Calculated properties

| Crystal | Space group | System | lab value | Method | Remark | net magnetization [Bohr magnetons per atom] |
|---|---|---|---|---|---|---|
| (110)-oriented tetragonal RuMnTa2 surface | P4/mmm | film thickness 4.3 Å | - | PBEsol | - | 0.00 |
| (10-10)-oriented trigonal CoMn surface | P-3m1 | film thickness 4.2 Å | - | AM05 | doubtful | 0.62 |
| (110)-oriented monoclinic FeCrSb4 surface | P2/m | film thickness 11.1 Å | - | PBEsol | - | 0.51 |
| trigonal IrRbPoO6 | P312 | - | - | PBEsol | - | 0.22 |
| (10-10)-oriented hexagonal AgDySi surface | P-62m | film thickness 6.0 Å | - | PBEsol | - | 1.61 |
| NiF3 | - | (11-20) surface slab, t ≈ 10 Å, outermost F atoms replaced with Cl | - | WC | - | 0.40 |
| UHg2 | P6/mmm | (10-10) surface, 4.4 Å film | - | r2SCAN | - | 1.40 |
| (100)-oriented tetragonal Co2RuTa surface | I4/mmm | film thickness 3.7 Å | - | v2-sregTM | - | 0.58 |
| (001)-oriented orthorhombic MoYO3 surface | Pnma | film thickness 10.4 Å | - | LDA | not the ground state | 0.29 |
| (11-20)-oriented trigonal MnYCsBr6 surface | P312 | film thickness 3.5 Å | - | PBEsol | - | 0.56 |
| tetragonal CoCaF4 | I41/a | - | - | HSE06 | - | 0.50 |
| CoPt4Ni | P4/mmm | - | - | HSE06 | - | 0.71 |
| (110)-oriented tetragonal ZnRh5Fe4 surface | P4/mmm | film thickness 6.3 Å | - | r2SCAN | - | 1.79 |
| (110)-oriented MgAgAs-type PtErSb surface | - | film thickness 4.6 Å | - | PBEsol | - | 0.87 |
| ScMnGe | P-62m | - | - | PBEsol | - | 0.70 |
| (0001)-oriented hexagonal Pt3Cr surface | P63/mmc | film thickness 4.5 Å | - | PBEsol | - | 0.66 |
| (100)-oriented monoclinic Bi2MnMgS4Br2 surface | C2/m | film thickness 12.5 Å | - | r2SCAN+rVV10 | not the ground state | 0.50 |
| (11-20)-oriented hexagonal Cr4GeC2As surface | P-6m2 | film thickness 7.3 Å | - | r2SCAN | - | 0.86 |
| rhombohedral Co4Rh | R-3m | - | - | SOGGA | - | 1.47 |
| MnFeHfSi2 | I-4m2 | (100) surface, 3.7 Å film | - | HSE06 | - | 1.05 |
| C1b SnPtMn | - | - | saturation moment per atom = 1.17 μB (C1b) | LDA | - | 1.15 |
| (010)-oriented monoclinic Gd2Si2O7 surface | P21/c | film thickness 16.5 Å | - | PBEsol | - | 1.27 |
| monoclinic ReTl2Br6 | C2/m | - | - | LDA | not the ground state | 0.33 |
| (010)-oriented monoclinic BiMnCuSe3 surface | P21/m | film thickness 5.9 Å | - | HISS | not the ground state | 0.61 |
| (10-11)-oriented rhombohedral Rh4FeSi2 surface | R-3m | film thickness 6.9 Å | - | HSE06 | - | 0.67 |
| (111)-oriented cubic ReRb2I6 surface | Fm-3m | film thickness 13.0 Å | - | TASK | not the ground state | 0.33 |
| trigonal MnSeF | P3m1 | nanosheet, N = 2 layers | - | HSE06 | - | 1.33 |
| (010)-oriented orthorhombic Pt3Mn2Ti surface | Cmmm | film thickness 5.9 Å | - | PBEsol | not the ground state | 1.28 |
| orthorhombic PtNiRh6 | Cmmm | - | - | r2SCAN | doubtful | 0.31 |
| MgCrF6 | P312 | (11-20) surface, 12.0 Å film | - | HSE06 | - | 0.25 |
| (100)-oriented monoclinic NiPd2Pt2Fe4 surface | C2/m | film thickness 10.7 Å | - | r2SCAN | - | 1.68 |
| rhombohedral Ni9Y2Mg | R3m | - | - | HSE06 | - | 0.28 |